[PBE0-D3(BJ)] gas-phase reaction BiMe2 → BiMe + Me (remark: not checked against measurements): bond dissociation enthalpy at 298 K = 166.0 kJ/mol, reaction entropy at 298 K and 1 bar = 134 J/(mol K)
[rev-vdW-DF2] the reaction cyclo[C(CH2CH2)CHCHCHCHCH]* → cyclo[C(CHCH2)CHCHCHCHCH]* + H* on Ru(10-15) (remark: this method missed its lab check): activation barrier from the adsorbed reactant = 0.40 eV
[ωB97M-V//ωB97X-D3(BJ)] the gas-phase dissociation Ni(CO)3(CNMe)⁺ → Ni(CO)2(CNMe) + CO⁺, CNMe: methyl isocyanide (remark: not checked against measurements; far from the other functionals; the double hybrid and the other functionals disagree): dissociation energy at 0 K = 8.34 eV
[harmonic transition-state theory on rev-vdW-DF2] splitting of chemisorbed SiCl3F into adsorbed SiCl3 and a fluorine adatom on Si-terminated NiSi2(111) (remark: this method missed its lab check on barriers; only an estimate, as no saddle converged): log10 of the forward rate constant in s⁻¹ (200 °C) = 3.7, log10 of the forward rate constant in s⁻¹ (300 °C) = 5.2, log10 of the forward rate constant in s⁻¹ (400 °C) = 6.2, log10 of the backward rate constant in s⁻¹ (300 °C, per site at unit coverages) = -1.8, log10 of the reaction probability per collision from the gas (300 °C) = -7.9
[DD-PBE0 on HSE06 geometries] α-quartz SiO2 [P3221], N on O's site next to N on O's site, charge +1, spin 1/2, about C1 symmetry, nucleus: Si with 3 O at 1.59 to 1.62 Å and 1 N at 1.85 Å, 2.79 Å from the atom with the most spin (remark: the isotropic part lacks core polarization): isotropic ²⁹Si hyperfine coupling a = 19.7 MHz, axial ²⁹Si hyperfine coupling b (A∥ = a + 2b) = 0.58 MHz
[PBEsol] N at 3.5 atoms per nm² sandwiched by MnP-type NiSi(010) on either side, listed from the bottom up, close-packed rows parallel (remark: the same calculation in r2SCAN missed its lab check; an idealized interface; the parted faces rebuild): work of separation (at the weakest cut) = 2.97 J/m²
[rev-vdW-DF2] F-adatom-covered hexagonal MoSi2(10-11) (Si-terminated), 1.07 nm² cell (remark: the surface itself rearranges; at best metastable in rev-vdW-DF2; may be far too high, as forms that rebuild the surface were set aside): work function (15.0 per nm²) = 6.20 eV, mean Bader charge per adsorbate (15.0 per nm²) = -0.85 e, work function (16.9 per nm²) = 6.73 eV, mean Bader charge per adsorbate (16.9 per nm²) = -0.84 e, work function (19.7 per nm²) = 7.11 eV, mean Bader charge per adsorbate (19.7 per nm²) = -0.85 e
[r2SCAN] RuAl (ruthenium aluminide) [Pm-3m, #221], in shear on (110) along [1-11], other stresses relaxed: shear modulus (at small strain) = 103 GPa
[a mean-field microkinetic model on RPBE//rev-vdW-DF2 (worse than guessing on published processes)] thermal atomic layer deposition of Mo on Mo(110) using MoO2I2, NH3 and H2, pulsed in that order, doses: 10 Pa for 2 s then 100 Pa for 10 s then 100 Pa for 10 s, with 5 s purges (remark: this model missed its lab check; saturation is unsure, as dense layers rebuild the surface; no growth of Mo; that may be false, as this functional puts deposition too far uphill): net Mo growth per cycle (100 °C) = 0.00 atoms/nm², net Mo growth per cycle (200 °C) = 0.00 atoms/nm², net Mo growth per cycle (300 °C) = 0.00 atoms/nm², net Mo growth per cycle (400 °C) = 0.00 atoms/nm²
[RPBE] N-Si2 dangling bond near the polar GaN/Si3N4 interfaces, 5.2 Å into the amorphous Si3N4 from interface 1, the Ga face, (0001), of GaN against Si3N4, total charge 0, reaction: N• + H2 → N-H + H (remark: one path at one site in one model; not checked against measurements): energy of the initial state relative to the neutral dangling bond alone and H2 in the gas = 0.80 eV, energy of the transition state relative to the neutral dangling bond alone and H2 in the gas = 1.29 eV, energy of the final state relative to the neutral dangling bond alone and H2 in the gas = 0.73 eV, reaction energy from separated reactants to separated products = 0.39 eV
[RPBE + defect scattering theory] W5Si3 (pentatungsten trisilicide) [I4/mcm, #140], off-center N on the Si site, the 8h Si site (remark: not checked against measurements; spin-orbit coupling would change it; another form has nearly the same energy): residual resistivity in the dilute limit (averaged over directions) = 50.8 μΩ cm per at.%
[rev-vdW-DF2] the reaction CH3CH(CH3)N* + O* → CH3C(CH3)N* + OH* on Cu(111): C-H distance in the transition state (breaking bond) = 1.29 Å, H-O distance in the transition state (forming bond) = 1.38 Å, magnitude of the transition state's imaginary frequency (rigid slab) = 1370 cm-1, net Bader charge on the adsorbate in the transition state = -1.35 e, zero-point correction to the forward barrier = -0.17 eV
[ωB97M-V//ωB97X-D3(BJ)] gaseous Ru(C2H4)(CO)2, name: dicarbonyl(ethylene)ruthenium: ground-state spin multiplicity = 1
[r²SCAN+rVV10] a-HfO2 (6.7 OH/nm²), bis(cyclopentadienyl)dimethylhafnium adsorbed on a full inhibitor layer of (dimethylamino)trimethylsilane (bound by SiMe3(NMe2) + H* → SiC3H9* + C2H7N; 2.5 per nm²), less one molecule per cell,, 1.19 nm² cell (remark: not checked against measurements; one patch of a glass that a learned potential made): molecular adsorption energy (negative if bound) = -1.05 eV
[HSE06-D3(BJ)//r²SCAN+rVV10] clean (001) surface of silicon with 2×1 periodicity, reaction Sb (adatom) + Si (top layer) → Sb (top layer) + Si (adatom) (an adatom's exchange into the top layer), 2.36 nm² cell (remark: not checked against measurements; a bare dimer is flat rather than buckled in some state; its electronic state is in doubt; other bonds change too): activation barrier = 1.78 eV, reverse barrier = 1.61 eV
[r2SCAN] an N vacancy in a stack of monoclinic ZrO2(010) between TiN(001) electrodes with 5.5 more O per nm², 4.3 Å inside the electrode from interface 1, at a site bonded to 6 Ti, 9.2×10¹³ per cm² (remark: one site in one model): shortest distance across the vacancy, Ti-Ti = 3.01 Å
[PBEsol] perovskite SrTiO3 with 1 Zr for Ti in 4 formula units, (110) film at 0% biaxial strain, space group P1, pseudocubic axes a ≤ b (remark: the same calculation in PBEsol on the r2SCAN+rVV10 structure missed its lab check; for one orientation of the dopants): optical permittivity along a = 5.56, optical permittivity along b = 5.56, optical permittivity along c = 5.51
[optB88-vdW on rev-vdW-DF2 geometries] H-terminated Ge(100)-(2×1) (one H per dimer atom), ordered monolayer of the alkyne C20H38 (Ge-H* + R-C≡CH → Ge-CH=CHR*, R = octadecyl), 3.13 molecules per nm², 1 per cell (remark: not checked against measurements): reaction energy per molecule (from the uncoated surface and the gas, negative if favourable) = -4.02 eV
[LDA] cation-codoped polar orthorhombic HfO2 containing Gd (3.12% of cation sites) and Ta (3.12% of cation sites), stress-free, one quasi-random Hf30GdTaO64 cell, uniform polarization reversal with oxygen crossing the cation planes, through Pbcm (remark: the same calculation in r2SCAN+rVV10 missed its lab check; real films switch at far lower fields): intrinsic coercive field from the path's steepest slope (forward) = 19.5 MV/cm, intrinsic coercive field from the path's steepest slope (backward) = 20.9 MV/cm
[r²SCAN-D4/SMD//B3LYP-D4 with no outer waters] the aqueous equilibrium [Pt(H2O)4]²⁺ + C6H5N3 ⇌ [Pt(C6H5N3)(H2O)3]²⁺ + H2O, ligand, in any protonation state: benzotriazole (remark: the same calculation in ωB97M-V/SMD missed its lab check; the method's mean absolute error on like measurements is 8.8 log units): log10 of the binding constant at 25 °C = 12.5
[LDA] three-layer WSe2/MoSe2/WSe2 van der Waals heterostructure with the bottom-to-top stacking sequence AbA CaC AbA, sites lettered from the bottom, anions in capitals, strained to a common lattice (remark: not checked against measurements): lattice constant = 3.250 Å, electrostatic potential step (vacuum above minus below) = 0.0 mV, out-of-plane 2D polarization (positive upward) = 0.000 pC/m
[RPBE//rev-vdW-DF2] Al(acac)(N(CH3)2)2 on the mixed Al/Co termination of CoAl(110), acac: acetylacetonate (remark: the same calculation in rev-vdW-DF2 missed its lab check): adsorption energy (negative if bound) = 0.32 eV, formation energy (against Al(s), CH4(g), H2O(g), NH3(g) and H2(g)) = 9.19 eV
[LAK on r²SCAN geometries] amorphous In-Zn oxide (In:Zn = 1:1), O atom (bonded to 3 In and 1 Zn at 2.13 to 2.19 Å), defect-free, quenched sample 1 (remark: such values missed their lab check; a learned potential made the glass): quadrupole coupling C_Q of ¹⁷O = 2.69 MHz
[r2SCAN] NbN (niobium nitride) [P-6m2, #187], substitutional Co impurity at the N site (Co_N), rich limits set by the pure elements or spontaneous vacancies, ignoring other compounds (remark: not checked against measurements): solution energy (Nb-rich, Co from bulk Co) = 5.27 eV, solution energy (N-rich, Co from bulk Co) = 7.93 eV